First-principles data

crystal; space group; system; theory; remark; result
rhombohedral lanthanum iron aluminum germanide LaFeAl4Ge2; R-3m; -; r2SCAN; -; cell volume per atom 19.5 Å³ per atom
rhombohedral cesium iridium sulfide CsIrS2; R-3m; -; DD-RSH-CAM; -; computed energy gap 2.52 eV
orthorhombic ordered Zr2Se0.25S0.75; Imm2; -; PET-MAD-S 1.6 (machine-learned potential); -; "Hill-averaged shear modulus G_H 48.41 GPa; VRH-averaged elastic modulus E 126.5 GPa; frequency of the highest optical mode at Γ in the computed cell 324.1 cm-1; ΔH_mix relative to Zr2S (P63/mmc) and Zr2Se (P63/mmc) 6.839 meV per atom; Poisson's ratio (Hill) 0.307; speed of sound (longitudinal, polycrystalline) 5.379 km/s"
rhombohedral Zn4SSeTe2; R3m; -; HSE06; -; cell volume per atom 25.2 Å³ per atom
monoclinic yttrium scandium niobium oxide YScNb2O8; P2; -; PBEsol; doubtful; CBM effective mass 2.76 mₑ
CaNiSi2; C2/m; -; r²SCAN+rVV10; -; density of states within about 0.4 eV of the Fermi energy 0.310 states/eV per atom
Zr3Ag; Pm-3n; -; LDA; -; density of states within about 0.2 eV of the Fermi energy 1.333 states/eV per atom
tetragonal ordered Mg0.5Zn0.5Te; P-4m2; +1% (100) biaxial strain; PBEsol; -; lowest optical-branch frequency at the BZ center (negative for an imaginary mode) 50.77 cm-1
monoclinic sodium silver aluminum fluoride NaAgAlF6; C2; -; LDA; -; cell volume per atom 12.2 Å³ per atom
monoclinic sodium yttrium scandium selenide Na2YScSe4; P2/m; -; HSE06; -; "hole conductivity effective mass (directional harmonic mean) 0.412 mₑ; Hill-averaged shear modulus G_H 28.11 GPa; VRH-averaged elastic modulus E 69.32 GPa; Poisson's ratio (Hill) 0.233; speed of sound (longitudinal, polycrystalline) 4.373 km/s; transverse acoustic velocity v_T in polycrystalline form 2.581 km/s"
monoclinic Cd6Te4SSe; Cm; -; r2SCAN; -; CBM effective mass 0.10 mₑ
orthorhombic Ga3BP3Bi; Amm2; -; PBEsol; doubtful: the gap is so narrow that the bands may be inverted; hole conductivity effective mass (directional harmonic mean) 0.136 mₑ
triclinic ordered GaSe0.5S1.5; P1; -; PET-OMAD-S (machine-learned potential); -; "frequency of the highest optical mode at Γ in the computed cell 378.9 cm-1; ΔH_mix relative to GaSe2 (P1) and GaS2 (P1) -18.72 meV per atom"
hexagonal HfSTe; P6_3mc; -; rVV10; -; lowest optical-branch frequency at the BZ center (negative for an imaginary mode) 17.63 cm-1
monoclinic rubidium lead cadmium selenide Rb2PbCd2Se4; C2/m; +3% [010] uniaxial strain; DD-RSH-CAM; -; computed minimum vertical band gap 3.111 eV
Sn2Zn2Se3Te; C2; -; vdW-DF; doubtful: it relaxed to a cell whose proportions differ from the given one's by over 8%; formation enthalpy -0.47 eV atom⁻¹